{"compound": "monoclinic AlCu3Ga2Te6", "space_group": "#8", "system": "ordering with Cm symmetry, 53% of pairs unlike", "method": "r²SCAN", "energy relative to the ordered P31m structure [meV atom⁻¹]": -49.06}